We ran r2SCAN on BaNa₂O₇Ta₂ in I4/mmm (partner: Pd(001), face: (0 0 1)) and found that its work of adhesion to Pd(001) by r2SCAN is 0.53 J/m², its wetting ratio with Pd(001) by r2SCAN is 0.15 and its energy of the interface with Pd(001) by r2SCAN is 1.70 J/m².